Computed values

Hf2Zr2GeO10 (space group R-3m) | MACE-MPA-0 (machine-learned potential) (remark: without LO-TO splitting) | highest phonon wavenumber at q = 0 (without LO–TO splitting): 608 cm-1
L10 NiPd (space group P4/mmm) | GGA-PBE | net spin moment: 0.53 μB per atom
SiPCl (space group P1), +1.6% uniaxial strain along [001], other dimensions held | PBE+D3(BJ) (remark: doubtful: it relaxed to a cell whose proportions differ from the given one's by over 8%) | electron band mass: 0.85 mₑ
CoPtNi (space group P3m1) | SevenNet-0 (machine-learned potential) | C44: 67.84 GPa | ν (Hill average): 0.360 | polycrystalline P-wave velocity: 5.050 km/s | speed of sound (shear waves, polycrystal): 2.362 km/s | ΘD (elastic): 339.1 K
Mg2CrPO6 (space group Cmcm) | r²SCAN | net spin moment: 0.00 μB per atom
GaSe (gallium selenide), isolated sheet, +2.25% biaxial strain in its plane | r²SCAN | ionization potential: 5.95 eV
V2S5 (vanadium sulfide) (space group Pbam), at 1.5 GPa | PET-OMat-S (machine-learned potential) | V/N: 22.5 A^3/atom
Sn2ZrTiO6 (tin zirconium titanium oxide) (space group P4mm) | HSE | theoretical minimum direct band gap: 2.816 eV
SnSi2Ge3 (space group Cm), Cm order | GFN1-xTB (tight binding) | modulus of rigidity (Hill average): 32.22 GPa | Young's modulus E in the Hill approximation: 84.10 GPa | maximum phonon frequency at Γ (simulation cell): 350.2 cm-1 | relative energy vs. Cc ordering: 12.87 meV atom⁻¹ | ν (Hill average): 0.305 | Vickers hardness HV from an empirical formula: 4.865 GPa
Sr2HfPbO6 (strontium hafnium lead oxide) (space group C2/m) | DFT-LDA (remark: doubtful: it includes the strain energy of another functional's geometry) | E_form: -2.88 eV per atom
Sc3Al2GaN6 (scandium aluminum gallium nitride) (space group R3) | GGA-PBE | B0: 153 GPa
1T-HfSe2 (space group P-3m1), -3% biaxial strain in the (0001) plane | DFT-LDA (remark: without LO-TO splitting) | highest phonon wavenumber at q = 0 (without LO–TO splitting): 232 cm-1
NaBiO2 (sodium bismuth oxide) (space group R-3m), +4.5% biaxial strain in the (10-10) plane, other dimensions held | GGA-PBE | theoretical minimum direct band gap: 1.584 eV
Si5GeN8 (space group Cc) | GGA-PBE | theoretical band-gap energy: 4.33 eV
Ni2GeSi (space group P2_1/m) | GGA-PBEsol | E_form: -0.48 eV per atom
HfTi2NbSi4 (hafnium titanium niobium silicide) (space group Pmmm), +1.2% biaxial strain in the (001) plane | GGA-PBE | electronic DOS in a window of about ±0.2 eV centered on the Fermi energy: 0.594 states/eV per atom | energy relative to the unstrained structure: 2.147 meV atom⁻¹ | mean biaxial stress (tension positive): 1.812 GPa